We ran PBE on alpha-cristobalite SiO2 (P41212) and found that its ΔE (vs. C2/c phase) is -7.43 meV atom⁻¹.